DFT results

gaseous tBuCOOH⁺, doublet, cation of: pivalic acid / ωB97X-D3(BJ) / zero-point vibrational energy: 3.919 eV
gaseous PtMe3(OH), name: hydroxotrimethylplatinum / ωB97X-D3(BJ) / zero-point vibrational energy: 3.392 eV
gaseous ZnF(NH2), name: amidofluorozinc / ωB97X-D3(BJ) / zero-point vibrational energy: 0.727 eV / min. harmonic vib. freq.: 160 cm⁻¹ / highest harmonic vibrational frequency: 3664 cm⁻¹
gaseous BF2(NH3)⁺, singlet, cation of: amminedifluoroboron / ωB97X-D3(BJ) (remark: a structure keeps a stray imaginary mode) / zero-point vibrational energy: 1.366 eV / highest harmonic vibrational frequency: 3491 cm⁻¹
gaseous SnH2(AsH3)⁻, doublet, anion of: (arsine)dihydridotin / ωB97X-D3(BJ) / zero-point vibrational energy: 0.892 eV / min. harmonic vib. freq.: 55 cm⁻¹ / highest harmonic vibrational frequency: 2280 cm⁻¹
gaseous InH⁻, doublet, anion of: indium monohydride / ωB97X-D3(BJ) / zero-point vibrational energy: 0.081 eV / ω_harm: 1307 cm⁻¹
gaseous NiCl(NH2), name: amidochloronickel / ωB97X-D3(BJ) / zero-point vibrational energy: 0.700 eV / min. harmonic vib. freq.: 104 cm⁻¹ / highest harmonic vibrational frequency: 3661 cm⁻¹
gaseous c-C4H3F5⁻, doublet, much stretched, anion of: 1,1,2,2,3-pentafluorocyclobutane / ωB97X-D3(BJ) (remark: the ion is at best metastable) / zero-point vibrational energy: 1.808 eV
gaseous Y(NH2)2, name: diamidoyttrium / ωB97X-D3(BJ) / zero-point vibrational energy: 1.301 eV / min. harmonic vib. freq.: 112 cm⁻¹ / highest harmonic vibrational frequency: 3613 cm⁻¹
gaseous As(vinyl)3, name: trivinylarsine / ωB97X-D3(BJ) / zero-point vibrational energy: 3.496 eV
gaseous Mn(EtCp)⁺, sextet, cation of: (ethylcyclopentadienyl)manganese / ωB97X-D3(BJ) / zero-point vibrational energy: 3.828 eV
gaseous IrO2F2⁻, singlet, anion of: difluorodioxoiridium / ωB97X-D3(BJ) / zero-point vibrational energy: 0.262 eV / min. harmonic vib. freq.: 90 cm⁻¹ / highest harmonic vibrational frequency: 1063 cm⁻¹
gaseous WMe5⁺, singlet, cation of: pentamethyltungsten / ωB97X-D3(BJ) / zero-point vibrational energy: 4.893 eV
gaseous GeMe3(NSi2H6), name: (disilylamino)trimethylgermane / ωB97X-D3(BJ) / zero-point vibrational energy: 4.586 eV
gaseous aniline / ωB97X-D3(BJ) / zero-point vibrational energy: 3.220 eV
gaseous RuOBr3, name: tribromooxoruthenium / ωB97X-D3(BJ) / zero-point vibrational energy: 0.161 eV / min. harmonic vib. freq.: 53 cm⁻¹ / highest harmonic vibrational frequency: 1065 cm⁻¹
gaseous NbF4(NCO)⁺, doublet, cation of: tetrafluoro(isocyanato)niobium / ωB97X-D3(BJ) / zero-point vibrational energy: 0.581 eV / min. harmonic vib. freq.: 28 cm⁻¹ / highest harmonic vibrational frequency: 1963 cm⁻¹
gaseous WCl4⁻, quartet, anion of: tungsten tetrachloride / ωB97X-D3(BJ) / zero-point vibrational energy: 0.110 eV / min. harmonic vib. freq.: 24 cm⁻¹ / highest harmonic vibrational frequency: 354 cm⁻¹
gaseous SiF(NH3)⁻, triplet, in loosely held pieces, anion of: amminefluorosilicon / ωB97X-D3(BJ) / zero-point vibrational energy: 1.024 eV / min. harmonic vib. freq.: 49 cm⁻¹ / highest harmonic vibrational frequency: 3596 cm⁻¹
gaseous CuCp(PH3)⁺, doublet, cation of: (cyclopentadienyl)(phosphine)copper / ωB97X-D3(BJ) / zero-point vibrational energy: 2.948 eV
gaseous V(NMe2)3⁺, doublet, cation of: tris(dimethylamido)vanadium / ωB97X-D3(BJ) / zero-point vibrational energy: 6.759 eV
gaseous CuCl(CNMe)⁻, doublet, anion of: chloro(methyl isocyanide)copper / ωB97X-D3(BJ) / zero-point vibrational energy: 1.265 eV / min. harmonic vib. freq.: 39 cm⁻¹ / highest harmonic vibrational frequency: 3093 cm⁻¹
gaseous WF4Cl2⁻, doublet, anion of: dichlorotetrafluorotungsten / ωB97X-D3(BJ) / zero-point vibrational energy: 0.305 eV / min. harmonic vib. freq.: 103 cm⁻¹ / highest harmonic vibrational frequency: 687 cm⁻¹
gaseous InMe(nBu)⁻, singlet, anion of: butyl(methyl)indium / ωB97X-D3(BJ) / zero-point vibrational energy: 4.194 eV